orthorhombic PdZr2Si2 (Immm, No. 71) | SevenNet-0 (machine-learned potential) | E_form -0.94 eV per atom
tetragonal Ga6AuAgTi8 (I4/mmm, No. 139) | SCAN+rVV10 | E_form -0.53 eV per atom
monoclinic Y5LaAs6 (C2/m, No. 12) | HSE06 hybrid DFT (remark: doubtful: it includes the strain energy of another functional's geometry) | E_form -1.80 eV per atom
Ta3WMo2 (P4/mmm) | OFR2 (remark: doubtful: it includes the strain energy of another functional's geometry) | E_form -0.16 eV per atom
trigonal MoRbTeO6 (P312, No. 149) | r2SCAN meta-GGA | E_form -1.73 eV per atom
Ba2IrCuS4O2 (C2/m) | DFT-LDA (remark: doubtful: it includes the strain energy of another functional's geometry) | E_form -1.39 eV per atom
orthorhombic ZrI2Cl (Amm2, No. 38) | DFT-LDA (remark: doubtful: it includes the strain energy of another functional's geometry) | E_form -1.53 eV per atom
Pt3S2Te4, two-dimensional structure | DFT-LDA (remark: doubtful: it includes the strain energy of another functional's geometry) | E_form -0.31 eV per atom
orthorhombic CdMg2Se2Te (Cmc21, No. 36) | HSE06 hybrid DFT | E_form -1.10 eV per atom
rhombohedral Pt3PdTe8 (R-3, No. 148) | r2SCAN meta-GGA | E_form -0.28 eV per atom
hexagonal RhHfAs (P-62m, No. 189) | r²SCAN+D3(BJ)-ATM | E_form -1.02 eV per atom
tetragonal Sn2Ru (I4/mcm, No. 140) | r2SCAN meta-GGA | E_form -0.09 eV per atom
AgInBi (Immm) | r2SCAN meta-GGA | E_form 0.07 eV per atom
hexagonal CoVSi (P63mc, No. 186) | DFT (PBEsol) | E_form -0.57 eV per atom
monoclinic ordered LaSi0.125Ge0.875 (Cm, No. 8) | HSE06 hybrid DFT | E_form -0.93 eV per atom
tetragonal AgBGeO4 (I-4, No. 82) | r2SCAN meta-GGA | E_form -1.72 eV per atom
tetragonal Nb5Ta4Ti (P4/mmm, No. 123) | r2SCAN meta-GGA | E_form 0.03 eV per atom
rhombohedral SnGaCuSiO6 (R3, No. 146) | LAK (remark: doubtful: it includes the strain energy of another functional's geometry) | E_form -1.95 eV per atom
tetragonal Ni4PdSc5 (P4/mmm, No. 123) | HSE06 hybrid DFT (remark: doubtful: it includes the strain energy of another functional's geometry) | E_form -0.60 eV per atom
monoclinic RuAsTe (P21/c, No. 14) | r2SCAN meta-GGA | E_form -0.48 eV per atom
SnSe5 (C2/m), sheet, 1 layer | DFT-LDA (remark: doubtful: it includes the strain energy of another functional's geometry) | E_form -0.04 eV per atom
trigonal Fe3LaCaSrO9 (P3m1, No. 156) | SCAN (remark: doubtful: it includes the strain energy of another functional's geometry) | E_form -2.51 eV per atom
hexagonal Ga3Y10As3 (P-62m, No. 189) | HSE06 hybrid DFT | E_form -0.99 eV per atom
tetragonal Cu3SbTe4 (I-42m, No. 121) | DFT-LDA (remark: doubtful: it includes the strain energy of another functional's geometry) | E_form 0.00 eV per atom